DFT results

Ni13 O16 V1 (P4/mmm) by r2SCAN+U (remark: the magnetic order is undecided) => maximum local magnetic moment 1.67 Bohr magnetons, Js 0.04 T
Mn2 O21 Pb7 Si6 (R32) by DFT-r2SCAN => maximum local magnetic moment 4.35 Bohr magnetons, Js 0.00 T, E(lowest non-FM order) − E(FM) -4 meV per magnetic atom
Ni2 O6 Sr3 (I4/mmm) by DFT-r2SCAN => maximum local magnetic moment 0.84 Bohr magnetons, Js 0.00 T, Fermi-level spin polarization magnitude 0.00 %, E(lowest non-FM order) − E(FM) -5 meV per magnetic atom
La7 Ni4 S8 Se8 Sr1 (Cm) by DFT-r2SCAN => maximum local magnetic moment 1.02 Bohr magnetons, Js 0.00 T, Fermi-level spin polarization magnitude 7 %, E(lowest non-FM order) − E(FM) -64 meV per magnetic atom